DFT results

BaO₃Ti in Amm2, #38 by GGA-PBE => theoretical band gap 2.35 eV; vs measured: BaO3Ti (P4mm): band gap 3.3 eV (n-type)
Be₂Cd₃S₄Te in I4̄m2, #119 by GGA-PBEsol => cell volume per atom 21.6 Å³ per atom
trigonal Te, neutral lattice vacancy (V_Te), 27-atom host supercell, chemical potentials taken from the elemental phases by PBE+D3 (remark: doubtful: it includes the strain energy of another functional's geometry) => ΔEf 0.52 eV; vs measured: Te (P3121): vacancy formation energy 0.8 eV (single crystal, approximate, from quenched-in acceptor concentration attributed to vacancies, quenching)
ZrSnHf2Si4O16 in Immm, neutral Si vacancy (site 2 of 2), 24-atom cell by r2SCAN+rVV10 => net spin magnetic moment per cell 4 μB, largest local magnetic moment (spin contribution) 1.002 μB
S₂WZr in Pmm2, #25 by revPBE => DOS near EF (about ±0.4 eV) 0.541 states/eV per atom
Zr3CuPd3Si2 in P-62m by LDA (remark: doubtful: it includes the strain energy of another functional's geometry) => formation enthalpy -0.87 eV per atom
LaO₃Y in R32, #155, substitutional barium on the yttrium site (Ba_Y), 1/6 substitution by vdW-DF-C09 (remark: doubtful: it includes the strain energy of another functional's geometry) => substitution energy E_sub 4.03 eV
MgO₆Sn₃Zn₂ in Pm, #6, neutral oxygen-site vacancy (V_O) (next to 3 Sn and 1 Zn), calculated in a cell of 24 atoms by PBE+D3(BJ) => net spin magnetic moment per cell 0.098 μB, largest local magnetic moment (spin contribution) 0.015 μB
GaSeTeTl in P3m1, #156, free-standing 2D crystal, 1-layer-thick film by HSE (remark: doubtful) => electron affinity (EA) 3.60 eV
AgCu₂Sn in Pmmn, #59 by PET-MAD-S 1.6 (machine-learned potential) (remark: without LO-TO splitting) => highest phonon wavenumber at q = 0 (without LO–TO splitting) 187 cm^-1
Cu₂Sb in P4/nmm, #129 by WC => DOS near EF (about ±0.2 eV) 0.310 states/eV per atom
(101̄0) hexagonal LiSbZn surface in P6₃mc, #186, 15.5 Å thick film by GGA-PBE => avg. NN distance rNN 2.675 Å, height difference between the highest and lowest nuclei in the film 14.48 Å, minimum interatomic distance 2.527 Å